First-principles data

Formula	Symmetry	Functional	Result
SrAu₄Cd₂	I4/mmm, no. 139	r²SCAN	cell volume per atom 21.1 Å³/atom
NiTeSe₄	C2/m, no. 12	r2SCAN+rVV10	logarithmic derivative of the magnetic moment with respect to volume -4.23; bulk modulus B 37.0 GPa